DFT results

The recoil ejection of SiBr from the surface of Si(100)-(2×1):H surface (one H per dimer atom) after substitution of Br for H at 0.8 sites/nm² (kick along the outward normal to the group SiBr as a whole, which has 3 Si-Si bonds to the surface and whose Si lies 2.08 Å below the highest atom, 1.18 nm² cell at 0 K) was studied in r²SCAN molecular dynamics (remark: not checked against measurements), where its outward kinetic energy left to the Si once it has escaped (estimated after a recoil of 19.06 eV) equals 0.25 eV.